Computed values

HSE06 ΔSCF on r²SCAN+rVV10 geometries predicts that a Si atom (in SiH3; bonded to 3 H, and to O of the surface) of the adsorbed product of the step O-H* + Si2H6 → O-SiH3* + SiH4 on OH-terminated amorphous SiO₂ (4.1 OH nm⁻²) (θ = 0.69 nm⁻²) (remark: its lab check passed, but had no case like this; one small patch, and a learned potential made the glass; the surface is metastable, as it has a lower form; the product may have lower forms) has a core-level Si 2p3/2 binding energy (from the vacuum level of the adsorbate-free surface, calibrated to one measured line) of 107.39 eV and a core-level Si 2p3/2 binding-energy shift (relative to the substrate's own line) of -1.52 eV.